crystal	system	method	remark	result	experiment
C in place of one N atom 2.1 Å below the TiN(100) surface	-	RPBE on rescaled rev-vdW-DF2 geometries	the same calculation in rev-vdW-DF2 missed its lab check on pure metals	substitution energy (C taken from gaseous CH4 minus 2 H2, N returned to gaseous NH3 minus 3/2 H2) 1.57 eV; E_seg (vs. equivalent site 4.3 Å deep, negative when this site is preferred) -0.11 eV	-
an isolated pair of neutral Pt and Hg atoms	lowest electronic state found, relative to the separate atoms	scalar-relativistic PBE0	not checked against measurements	interatomic potential energy U(r) at r = 1 Å 361.3 eV; interatomic potential energy U(r) at r = 1.1 Å 231.8 eV	-
oxidative addition RhCl(PF3)(g) + CH4(g) → RhH(CH3)Cl(PF3)(g)	-	PW6B95-D3(BJ)//ωB97X-D3(BJ)	the same calculation in ωB97M-V missed its lab check on activation energies	activation enthalpy at 298 K relative to the separated reactants on the triplet surface 102.6 kJ/mol	-
Si(nPr)Cl3 adsorbed on Si(100)-(2×1), with one Cl on each dimer atom	coverage 0.85 per nm², intact	r2SCAN+rVV10	-	net atoms-in-molecules (Bader) charge on the adsorbate 0.01 e; vacuum level shift upon adsorption 0.19 eV	-
indium monophosphide (InP)	point defect H_P, charge +2, H relaxed off the site, no free-carrier scattering, 1e20 defects/cm³	PBEsol (partly with r2SCAN force constants) + T-matrix and Boltzmann transport	the same calculation in r2SCAN missed its lab check on dopants that give free carriers	mean inverse phonon lifetime at 0.5 THz from the defect mass difference alone 0.0039 ns⁻¹; mean inverse phonon lifetime at 1 THz from the defect mass difference alone 0.078 ns⁻¹; mean inverse phonon lifetime at 1.5 THz from the defect mass difference alone 0.73 ns⁻¹; mean inverse phonon lifetime at 2 THz from the defect mass difference alone 3.3 ns⁻¹; mean inverse phonon lifetime at 3 THz from the defect mass difference alone 0.54 ns⁻¹	-
sphalerite-type ZnO with Na and Al occupying 16.7% and 16.7% of the cation sublattice, respectively	stress-free, one quasi-random Zn32Na8Al8O48 cell	GGA-PBEsol	not checked against measurements	unit-cell parameter a 4.573 Å	-
bare (0001) face of ruthenium	reaction HfCp(OMe)3 → C8H13HfO3* + H* (by C-H scission; HfCp(OMe)3 = (cyclopentadienyl)trimethoxohafnium) at a full inhibitor layer of bis(dimethylamino)dimethylsilane (bound by SiMe2(NMe2)2 → SiC6H17N2* + ½ H2; 1.9 per nm²), less one molecule per cell,, 1.57 nm² cell	r2SCAN+rVV10	-	QTAIM charge of the reacting Ru atom at the transition state 0.06 e; QTAIM charge of the reacting C atom at the transition state -0.45 e; QTAIM charge of the reacting H atom at the transition state -0.03 e	-
reaction AlH2(Me-amd)* → AlH(Me-amd)* + H* on Al/Co-terminated CoAl(110)	Me-amd: N,N'-dimethylacetamidinate	optB88-vdW//rev-vdW-DF2	this method puts whole depositions too far uphill	reaction energy for separately adsorbed reactants and products -0.09 eV	-
Co at the Σ3 (111)[1-10] symmetric tilt grain boundary in fcc Rh	one solute atom per 0.75 nm²	GGA-PBEsol	the same calculation in r2SCAN missed its lab check	E_seg,min (from a bulk Rh substitutional site, negative if bound) -0.07 eV	-
gaseous NbCl5	name: niobium pentachloride	CCSD(T)//ωB97X-D3(BJ)	not checked against measurements	IE_v 11.23 eV; ionization energy (adiabatic) 10.22 eV; vertical first electron affinity 2.88 eV; EA (adiabatic) 3.22 eV; anion vertical electron detachment energy (VEDE) 3.38 eV	-
aluminium nitride (AlN)	-	r2SCAN meta-GGA	-	a-axis lattice constant 3.105 Å; lattice parameter c 4.976 Å	a = 3.11, c = 4.98 Å (2H)
reaction Ni(Me-amd)* + O* → Ni(CH3NC(CH3)NCH2)* + OH* on Ni(111)	Me-amd: N,N'-dimethylacetamidinate	optB88-vdW//rev-vdW-DF2	this method puts whole depositions too far uphill	reaction energy for separately adsorbed reactants and products 0.16 eV	-